First-principles data

Formula & Space group & Case & Theory & Remark & Result \\
\hline
Cd2SSe & P4/mmm & - & DFT-LDA & - & mean Fermi velocity 3.922 10⁵ m/s \\
Cd4ZnSe4Te & R3m & ε = +2% along [0001], all other strain components zero & GGA-PBE & - & mean distance to the nearest neighbour 2.663 Å; shortest distance from Cd to its first shell of neighbours 2.694 Å; longest distance from Cd to its first shell of neighbours 2.886 Å \\
Sc2InBi3 & P-6m2 & - & GGA-PBE & - & density of states within about 0.2 eV of the Fermi level 0.516 states/eV per atom \\
MgAgCu & Imma & ε = +2% along [010], all other strain components zero & GGA-PBEsol & - & density of states within about 0.2 eV of the Fermi level 0.386 states/eV per atom; energy relative to the unstrained cell 2.465 meV/atom; uniaxial stress, positive in tension 2.542 GPa \\
FeMnNi & I4mm & - & GGA-PBEsol & not the ground state; doubtful: it includes the strain energy of another functional's geometry & formation energy 0.07 eV per atom \\
GeTiO4 & Cmmm & - & DFT-LDA & - & formation energy -2.69 eV per atom \\
PbHgSe2 & - & sheet, +1.5% biaxial strain in its plane & GGA-PBEsol & without LO-TO splitting & highest zone-center phonon 159 cm⁻¹ \\
MnCo7 & P4/mmm & - & MEAM (force field) & - & lowest optical phonon at the zone centre (negative if imaginary) 139.3 cm⁻¹ \\
CsLiTa2O6 & P4/mmm & at the lattice parameters of RbLiTa2O6 & GGA-PBEsol & - & mean distance to the nearest neighbour 2.150 Å; mean distance from the Cs site to its 12 nearest neighbours 2.849 Å \\
ScHgC2 & P4/nmm & - & r²SCAN & - & density of states within about 0.2 eV of the Fermi level 0.391 states/eV per atom \\
Hf2ZrGeO8 & Pmm2 & - & vdW-DF2 & - & calculated band gap 0.99 eV \\
tetragonal PbTiO3 & - & (110) in-plane biaxial strain of -1% & GGA-PBE & doubtful: it relaxed to a cell whose proportions differ from the given one's by over 8% & calculated band gap 1.84 eV \\
LuScTa2O8 & P2 & - & GGA-PBE & - & formation energy -3.25 eV per atom \\
LuFe6Ge3Si3 & P-6m2 & [0001] axis strained uniaxially by +1.6% & GGA-PBEsol & - & volume 12.8 Å³ per atom \\
HgZn3S4 & P-4m2 & (001) in-plane biaxial strain of +1.2% & GGA-PBEsol & - & lattice constant a 3.903 Å; lattice constant c 10.91 Å; density 5.245 g/cm³; mean distance to the nearest neighbour 2.358 Å; shortest distance from S to its first shell of neighbours 2.330 Å; longest distance from S to its first shell of neighbours 2.526 Å \\
SnGeSe2 & - & sheet & GGA-PBEsol & - & mean in-plane Young's modulus of the sheet 38.17 N/m \\
NbMoCN & P3m1 & - & MACE-MPA-0 (machine-learned potential) & - & elastic constant C44 82.36 GPa; Poisson's ratio (Hill average) 0.345; longitudinal speed of sound in a polycrystal 7.516 km/s; transverse speed of sound in a polycrystal 3.655 km/s; elastic Debye temperature 554.7 K \\
Cd4S2SeTe & Cm & +3% uniaxial strain along [010] & Stillinger-Weber (force field) & - & energy relative to the unstrained cell 5.663 meV/atom; uniaxial stress, positive in tension 2.192 GPa \\
GeSe & - & sheet & HSE06@PBE & - & electron affinity 3.14 eV \\
Nb4AsP3 & C2 & - & PET-OMat-S (machine-learned potential) & - & lowest optical phonon at the zone centre (negative if imaginary) 143.4 cm⁻¹ \\
TiZrO4 & R-3m & at a pressure of 3 GPa & GGA-PBEsol & - & electron effective mass 0.90 electron masses \\
TiPtSi2 & Pmmm & [010] axis strained uniaxially by -2.4% & GGA-PBEsol & - & lattice constant a 3.504 Å; lattice constant b 3.752 Å; lattice constant c 4.249 Å; density 8.893 g/cm³; mean distance to the nearest neighbour 2.567 Å; shortest distance from Si to its first shell of neighbours 2.567 Å \\
BaPtAl & P-6m2 & at the lattice parameters of BaPtSb & GGA-PBE & - & density of states within about 0.2 eV of the Fermi level 0.760 states/eV per atom; mean Fermi velocity 4.291 10⁵ m/s \\
NbSF2 & P4/mmm & (001) in-plane biaxial strain of -1.5% & revPBE & - & volume 19.5 Å³ per atom \\